crystal & symmetry & theory & largest atomic spin magnetic moment [μB] \\
\hline
CsCrP2Te7 & C2 & SCAN & 3.086 \\